compound & symmetry & case & measured & theory & remark & result \\
\hline
GeTiO4 & Cmmm & neutral Li interstitial, 24-atom cell, from the pure elements & - & SCAN & doubtful: it includes the strain energy of another functional's geometry & formation energy -1.11 eV \\
Mg2Zn2SeTe3 & Pm & P substituting for Te (site 3 of 3), under +2% of biaxial strain in the (001) plane ({0001} on the underlying hexagonal axes), 1 in 12 & - & PBEsol & - & substitutional energy 1.66 eV \\
Mg2TiSiO6 & R3 & neutral Mg vacancy (site 2 of 2), 40-atom cell, from the pure elements & - & PBE & - & formation energy 8.23 eV \\
Ge4H & - & sheet, with Br for the outermost H & - & HSE06 & - & calculated bandgap energy 0.70 eV \\
akimotoite (magnesium metasilicate) & R-3 & - & a = 4.728, c = 13.559 Å (ilmenite type), density = 3.795 g/cm³ (ilmenite structure, 298 K) & PBE & - & lattice constant a 4.782 Å; c lattice constant 13.70 Å; density 3.686 g cm⁻³; ⟨d_NN⟩ 1.829 Å; minimum interatomic distance 1.784 Å \\
Pb4C3Sn & P-43m & - & - & MACE-MPA-0 (machine-learned potential) & - & volume per atom 23.6 Å^3/atom \\
LiZnPTeSe3 & P1 & - & - & rev-vdW-DF2 & - & calculated bandgap energy 0.88 eV \\
Ta2WCo9 & R3m & - & - & PBEsol & - & volume per atom 11.4 Å^3/atom \\